{"formula": "aqueous Sn-O scission with HBr as the etching species (Sn(OH)₃-OSn(OH)₃ cluster for SnO₂)", "case": "3 further explicit waters, etchant at 1 mol/L, its parts already together, a path on which the metal first binds the new group", "xc": "LC-ωPBE-D3(BJ)/SMD//B3LYP-D4", "remark": "this method missed its lab check; the change with temperature is unreliable; the metal has fewer neighbors than in many solids, so may react far more easily than its film; the metal may hold too few waters; ωB97M-V's barriers on metals are below measured ones; forms with a further bridge, which can be much lower, were left out", "log10 of the Eyring rate per bond in s⁻¹ (80 °C, 1 mol/L of preassociated etchant)": 5.2}
{"formula": "single ruthenium adatom on a pseudomorphic silver monolayer on ruthenium (0001)", "xc": "transition-state theory on PBEsol with r2SCAN+rVV10's prefactor", "remark": "not checked against measurements; the added element's arrangement is assumed; only a scale, as the barrier is under 3 kT", "rate per path of hopping in the easiest direction (25 °C) [s⁻¹]": 3.2e+11, "rate per path of hopping in the easiest direction (100 °C) [s⁻¹]": 4.4e+11, "rate per path of hopping in the easiest direction (250 °C) [s⁻¹]": 6.3e+11, "rate per path of hopping in the easiest direction (400 °C) [s⁻¹]": 7.6e+11}
{"formula": "unmodified TiN (100) surface", "case": "ordered monolayer of the phosphonic acid C4H11O3P (R-PO(OH)2 → RPO3H* + ½ H2, R = butyl), 3.74 molecules per nm², 1 per cell", "xc": "rev-vdW-DF2", "remark": "this kind of calculation missed its lab check; such tilts were far too large", "tilt of the tails from the surface normal [degrees]": 61}
{"formula": "slab of Si(001) with an otherwise unterminated 2×1 surface", "case": "band of the Ge-H stretch of GeH bonded to three Si (one mode per cell) at the reacting site before the step H* + H* → H2(g) (at neighbouring atoms of two dimers in one row (Si-H and Ge-H)), 2.4 nm² cell", "xc": "rev-vdW-DF2", "remark": "not checked against measurements", "infrared intensity (per cell, field normal to the surface) [km/mol]": 22}
{"formula": "the gas-phase dissociative electron attachment e⁻ + ZnH(vinyl) → Zn(vinyl) + H⁻", "xc": "CCSD(T)//ωB97X-D3(BJ)", "remark": "not checked against measurements", "thermochemical threshold energy at 0 K [eV]": 2.71}
{"formula": "amorphous InGaZnO4", "case": "O atom (bonded to 1 Ga and 3 Zn; 3.80 Å from the defect) at interstitial H (charge -1; as a hydroxyl; nearest metals Zn at 2.2 Å, Zn at 2.4 Å, In at 2.8 Å, Ga at 2.9 Å and Zn at 3.1 Å)", "xc": "LAK on r2SCAN geometries", "remark": "such values missed their lab check; a learned potential made the glass; metals trap two of the electrons, and in HSE06 such forms are almost never as stable as charge +1; includes a lasting rearrangement of the glass", "quadrupole coupling C_Q of ¹⁷O [MHz]": -2.75}
{"formula": "4H-SiC (11-20) surface with the remaining sites H-covered", "case": "reaction SiH4(g) → SiH3* + H* (dissociative adsorption; SiH3 goes to the C atom and H to the Si atom) at two bonded surface atoms (bare Si and bare C), 1.07 nm² cell", "xc": "ωB97M-V//r2SCAN+rVV10", "remark": "not checked against measurements", "adsorption energy before reaction (negative if bound) [eV]": -0.44, "reaction energy (from the separated reactants to the product) [eV]": -2.89}
{"formula": "CH₃CHCH₂* → CH₃CHCH* + H* on the Mo/Si-terminated (110) surface of tetragonal MoSi₂", "xc": "harmonic transition-state theory on optB88-vdW//rev-vdW-DF2", "remark": "the same calculation in rev-vdW-DF2 missed its lab check on barriers", "log10 of the forward rate constant in s⁻¹ (200 °C)": 8.0, "log10 of the forward rate constant in s⁻¹ (300 °C)": 8.9, "log10 of the forward rate constant in s⁻¹ (400 °C)": 9.6, "log10 of the backward rate constant in s⁻¹ (300 °C, per site at unit coverages)": 8.4, "log10 of the reaction probability per collision from the gas (300 °C)": -0.1}